Simulation summary

transition-state theory on rev-vdW-DF2//r2SCAN+rVV10 gives the reaction O-H* + Mo(MeCp)(CO)2(NO) → O-Mo(CO)2(NO)* + MeCpH (Mo(MeCp)(CO)2(NO) = dicarbonyl(methylcyclopentadienyl)(nitrosyl)molybdenum) on methylated amorphous SiO2 with 2.8 Si-CH3/nm² and 1.4 OH/nm² (model of SiOCH) (surface cell area 1.45 nm², p = 10 Pa) (remark: not checked against measurements; one patch of a glass that a learned potential made; the slab may have a lower form) an Ea for desorption of the gaseous product (Arrhenius, 250 °C) of 0.87 eV and a log10 of the rate coefficient for desorption of the gaseous product in s⁻¹ at 250 °C of 10.1.
transition-state theory on HSE06-D3(BJ)//r2SCAN+rVV10 gives the reaction OH* + Si(nBu)(OH)3 → C4H11O3Si* + H2O (Si(nBu)(OH)3 = butyltrihydroxysilane) on a-Al2O3 with an OH site density of 7.2 sites/nm² (surface cell area 1.11 nm², p = 10 Pa) (remark: not checked against measurements; one patch of a glass that a learned potential made; the slab has a lower form; with estimated vibrations) an Ea for desorption of the gaseous product (Arrhenius, 250 °C) of 0.88 eV and a log10 of the rate coefficient for desorption of the gaseous product in s⁻¹ at 250 °C of 7.7.
transition-state theory on rev-vdW-DF2//r2SCAN+rVV10 gives the reaction C2F3O2* + H2O → CF3COOH + OH* at a full inhibitor layer of CF3COOH (bound by CF3COOH + NH2* → C2O2F3* + NH3; 3.4 per nm²) on amorphous Si3N4 with 4.3 NH2 and 4.3 NH per 100 Å² of surface (surface cell area 1.16 nm², p = 10 Pa) (remark: r2SCAN+rVV10 missed its lab check on layers' densities and losses; its edge-sharing tetrahedra may be unusually reactive; one patch of a glass that a learned potential made; the slab has a lower form) an Ea for desorption of the gaseous product (Arrhenius, 250 °C) of 0.61 eV and a log10 of the rate coefficient for desorption of the gaseous product in s⁻¹ at 250 °C of 11.0.
transition-state theory on r2SCAN+rVV10 predicts that the reaction C6H5S* + H2O → PhSH + OH* at a full inhibitor layer of benzenethiol (bound by PhSH + OH* → C6H5S* + H2O; 4.2 per nm²) on a-HfO2 with an OH site density of 6.7 sites/nm² (surface cell area 1.19 nm², p = 10 Pa) (remark: this method missed its lab check on layers' densities and losses; one patch of a glass that a learned potential made; with estimated vibrations) has an Ea for desorption of the gaseous product (Arrhenius, 250 °C) of 0.68 eV, a log10 of the pre-exponential factor for product desorption in s⁻¹ at 250 °C of 16.9 and a log10 of the rate coefficient for desorption of the gaseous product in s⁻¹ at 250 °C of 10.4.
transition-state theory on r2SCAN+rVV10 gives the reaction Ru(tmm)(CO)3 → Ru(tmm)(CO)2* + CO (Ru(tmm)(CO)3 = tricarbonyl(trimethylenemethane)ruthenium) at a full inhibitor layer of 3-hexyne (bound by hexyne + H* → C6H11*; 2.7 per nm²) on a-TiO2 with an OH site density of 4.1 sites/nm² (surface cell area 1.46 nm², p = 10 Pa) (remark: not checked against measurements; one patch of a glass that a learned potential made; with estimated vibrations) an Ea for desorption of the gaseous product (Arrhenius, 250 °C) of 0.26 eV, a log10 of the pre-exponential factor for product desorption in s⁻¹ at 250 °C of 14.3 and a log10 of the rate coefficient for desorption of the gaseous product in s⁻¹ at 250 °C of 11.8.